First-principles data

When Ga2Al2SiO8 (Cm) (+0.75% isotropic strain within the (001) plane) is calculated with r2SCAN, the hole conductivity effective mass (directional harmonic mean) is 3.639 m₀, the energy relative to the unstrained structure is 1.243 meV/atom and the half-trace of the in-plane stress tensor (compression negative) is 2.928 GPa. We ran PBE on Pb4HgSnS6 (P-3m1) and found that its hole conductivity effective mass (directional harmonic mean) is 0.301 m₀. When Ga3AlS6 (Cm) is calculated with PBE+D3(BJ) (remark: doubtful), the hole conductivity effective mass (directional harmonic mean) is 1.118 m₀. When Y5GaN6 (P-6m2) is calculated with r2SCAN, the hole conductivity effective mass (directional harmonic mean) is 0.353 m₀, the G_Hill is 42.33 GPa, the VRH Young's modulus is 115.1 GPa and the isotropic Poisson ratio (VRH) is 0.359. We ran revPBE on BeCd2ZnSe4 (Pm) (+1.5% (100) biaxial strain, out-of-plane dimension fixed) and found that its hole conductivity effective mass (directional harmonic mean) is 0.288 m₀. We ran PBEsol on Pb2SnTiO6 (P4mm) and found that its hole conductivity effective mass (directional harmonic mean) is 0.655 m₀. When SnSiC2 (P3m1) (-3% [0001] uniaxial strain, lateral dimensions fixed) is calculated with r2SCAN, the hole conductivity effective mass (directional harmonic mean) is 0.505 m₀. When ZnSiO3 (Ibam) (+2% isotropic strain within the (100) plane) is calculated with PBEsol, the hole conductivity effective mass (directional harmonic mean) is 1.593 m₀, the energy relative to the unstrained structure is 5.582 meV/atom and the half-trace of the in-plane stress tensor (compression negative) is 3.273 GPa.